DFT results

We ran r2SCAN+rVV10 on the reaction C2H5* + H2O → C2H6O + H* at a full inhibitor layer of iodoethane (bound by EtI → C2H5* + I*; 1.7 per nm²) on amorphous HfO2 with 6.7 OH/nm² (supercell area of 1.19 nm²) (remark: this method missed its lab check on layers' densities and losses; one patch of a glass that a learned potential made; other bonds change too) and found that its net reaction energy with reactants and products at infinite separation is 0.22 eV and its desorption energy E_des of the gas-phase product is 1.08 eV.
When the reaction [C3H3N2]* + Ru(tmm)(CO)3 → [C3H3N2]Ru(tmm)(CO)2* + CO (Ru(tmm)(CO)3 = tricarbonyl(trimethylenemethane)ruthenium) at a full inhibitor layer of imidazole (bound by imidazole → C3H3N2* + ½ H2; 4.4 per nm²), less one molecule per cell, on bare Ru(0001) (1.57 nm² cell) is calculated with r2SCAN+rVV10 (remark: not checked against measurements; other bonds change too), the ΔE_rxn (separated reactants → adsorbed products) is -1.90 eV and the net reaction energy with reactants and products at infinite separation is 0.16 eV.
When the reaction Ru(EtCp)(C7H8)* + H2 → RuH(C7H8)* + EtCpH on wurtzite CoO(0001) with 5.7 bridging OH per nm² (a model of cobalt's native oxide), carrying the product of Ru(EtCp)2 → C14H17Ru* + H* (by C-H scission, and then H2O leaves to the gas, taking the surface's OH with it) (supercell area of 1.40 nm²) is calculated with r2SCAN+rVV10 (remark: not checked against measurements; the precursor's own reaction is doubtful), the ΔE_rxn (separated reactants → adsorbed products) is 1.22 eV and the energy of the separated products relative to the separated reactants, with surface annealing is 1.58 eV.
When the reaction Ru(EtCp)2 → Ru(EtCp)* + EtCp* (Ru(EtCp)2 = bis(ethylcyclopentadienyl)ruthenium) on (2×1)-O/W(110) with 1/2 ML of O at 3-fold sites (supercell area of 1.13 nm²) is calculated with rev-vdW-DF2//r2SCAN+rVV10 (remark: not checked against measurements), the energy of the adsorbed products relative to the separated reactants, with surface annealing is -1.52 eV.
When the reaction Mo(MeCp)(CO)2(NO) → Mo(MeCp)(CO)(NO)* + CO (Mo(MeCp)(CO)2(NO) = dicarbonyl(methylcyclopentadienyl)(nitrosyl)molybdenum) on amorphous Ta2O5 with 4.7 OH/nm² (supercell area of 1.27 nm²) is calculated with HSE06-D3(BJ)//r2SCAN+rVV10 (remark: not checked against measurements; one patch of a glass that a learned potential made; other bonds change too; the slab has a lower form), the ΔE_rxn (separated reactants → adsorbed products) is -0.36 eV, the net reaction energy with reactants and products at infinite separation is -0.13 eV and the desorption energy E_des of the gas-phase product is 0.23 eV.
We ran r2SCAN+rVV10 on the reaction Ru(chd)(C6H5)* + H2 → RuH(C6H5)(chd·H)* on Cu2O(100) with 5.6 bridging OH per nm² (a model of copper's native oxide), carrying the product of Ru(C6H6)(chd) → C12H13Ru* + H* (by C-H scission, and then H2O leaves to the gas, taking the surface's OH with it) (supercell area of 1.43 nm²) (remark: not checked against measurements; the precursor's own reaction is doubtful) and found that its energy of the adsorbed products relative to the separated reactants, with surface annealing is -0.38 eV.
We ran rev-vdW-DF2//r2SCAN+rVV10 on the reaction Ru(tmm)(CO)3 → Ru(tmm)(CO)2* + CO (Ru(tmm)(CO)3 = tricarbonyl(trimethylenemethane)ruthenium) at a full inhibitor layer of ethanol (bound by EtOH + OH* → C2H5O* + H2O; 3.4 per nm²), less one molecule per cell, on amorphous MoO3 with 4.1 OH per nm² (a model of molybdenum's native oxide) (1.46 nm² cell) (remark: not checked against measurements; one patch of a glass that a learned potential made) and found that its ΔE_rxn (separated reactants → adsorbed products) is 0.65 eV and its net reaction energy with reactants and products at infinite separation is 0.76 eV.
When the reaction Mo(cht)(CO)2* + H2 → Mo(cht)(CO)(H2)* + CO on β-Si3N4(0001) with 6.0 OH and 6.0 NH per nm², carrying the product of Mo(cht)(CO)3 → Mo(cht)(CO)2* + CO (supercell area of 1.50 nm²) is calculated with ωB97M-V//r2SCAN+rVV10 (remark: not checked against measurements; the precursor's own reaction is doubtful; the slab has a lower form), the ΔE_rxn (separated reactants → adsorbed products) is 0.97 eV, the net reaction energy with reactants and products at infinite separation is 1.03 eV and the desorption energy E_des of the gas-phase product is 0.06 eV.
When the reaction O-[C4H12NSi]* + Mo(NMe2)4 → O-Mo(NMe2)3* + [C4H12NSi]NMe2 (Mo(NMe2)4 = tetrakis(dimethylamido)molybdenum) at a full inhibitor layer of bis(dimethylamino)dimethylsilane (bound by SiMe2(NMe2)2 + H* → SiC4H12N* + C2H7N; 2.1 per nm²), less one molecule per cell, on amorphous SiO2 with 4.1 OH per nm² (1.45 nm² cell) is calculated with r2SCAN+rVV10 (remark: not checked against measurements; one patch of a glass that a learned potential made; the reference layer relaxed to a lower form; the slab has a lower form), the ΔE_rxn (separated reactants → adsorbed products) is 0.14 eV and the net reaction energy with reactants and products at infinite separation is 0.87 eV.
When the reaction [C4H9S]* + Ru(EtCp)2 → EtCp* + [C4H9S]Ru(EtCp) (Ru(EtCp)2 = bis(ethylcyclopentadienyl)ruthenium) at a full inhibitor layer of butanethiol (bound by BuSH + OH* → C4H9S* + H2O; 3.8 per nm²), less one molecule per cell, on amorphous RuO2 film on Ru(0001) bearing 3.8 OH/nm² (model of the native oxide on Ru) (supercell area of 1.57 nm²) is calculated with r2SCAN+rVV10 (remark: not checked against measurements; its electronic state is in doubt; one patch of a glass that a learned potential made; the reference layer relaxed to a lower form), the net reaction energy with reactants and products at infinite separation is 3.21 eV.
When the reaction [C2H3O2]* + Ru(cymene)(chd) → [C2H3O2]Ru(cymene)* + chd (Ru(cymene)(chd) = (1,3-cyclohexadiene)(p-cymene)ruthenium) at a full inhibitor layer of acetic acid (bound by AcOH → C2H3O2* + ½ H2; 5.6 per nm²), less one molecule per cell, on clean (100) surface of TiN (supercell area of 1.78 nm²) is calculated with optB88-vdW//r2SCAN+rVV10 (remark: not checked against measurements; a spectator ligand has slipped on or left its metal), the net reaction energy with reactants and products at infinite separation is 2.20 eV.
When the reaction SiCl4 → SiCl3* + Cl* (with one of the surface's OH pulled off it and onto the Si in the product's settled form, so that the unit has no bond to the surface) on amorphous Al2O3 with 7.2 OH per nm² (1.11 nm² cell) is calculated with ωB97M-V//r2SCAN+rVV10 (remark: not checked against measurements; a product has no bond to the surface, and might desorb; one patch of a glass that a learned potential made; other bonds change too; the slab has a lower form), the energy of the adsorbed products relative to the separated reactants, with surface annealing is -1.26 eV.
When the reaction HfCp2Cl2 → C10H9Cl2Hf* + H* (by C-H scission; HfCp2Cl2 = dichlorobis(cyclopentadienyl)hafnium) on bare Co(0001) (0.84 nm² cell) is calculated with r2SCAN+rVV10 (remark: not checked against measurements), the energy of the adsorbed products relative to the separated reactants, with surface annealing is -2.08 eV.
We ran RPBE//r2SCAN+rVV10 on the reaction C11H19O2* + H2 → Hthd + H* at a full inhibitor layer of 2,2,6,6-tetramethyl-3,5-heptanedione (enol) (bound by Hthd → C11H19O2* + ½ H2; 1.3 per nm²) on Mo (110), bare (supercell area of 1.54 nm²) (remark: r2SCAN+rVV10 missed its lab check on layers' densities and losses) and found that its ΔE_rxn (separated reactants → adsorbed products) is 0.51 eV, its net reaction energy with reactants and products at infinite separation is -0.18 eV and its desorption energy E_des of the gas-phase product is -0.69 eV.
We ran rev-vdW-DF2//r2SCAN+rVV10 on the reaction Mo(MeCp)(CO)2(NO) → Mo(MeCp)(CO)(NO)* + CO (Mo(MeCp)(CO)2(NO) = dicarbonyl(methylcyclopentadienyl)(nitrosyl)molybdenum) on model native oxide of W: a-WO3, 4.1 OH nm⁻² (supercell area of 1.46 nm²) (remark: not checked against measurements; one patch of a glass that a learned potential made) and found that its ΔE_rxn (separated reactants → adsorbed products) is 0.29 eV, its net reaction energy with reactants and products at infinite separation is 0.43 eV and its desorption energy E_des of the gas-phase product is 0.15 eV.
We ran r2SCAN+rVV10 on the reaction C5H9O2* → C5H9O* + O* at a full inhibitor layer of pivalic acid (bound by tBuCOOH → C5H9O2* + ½ H2; 3.4 per nm²) on bare Cu(111) (1.48 nm² cell) (remark: this method missed its lab check on layers' densities and losses; other bonds change too; the products may lie far above their lowest places) and found that its reaction energy to the adsorbed products is 1.45 eV.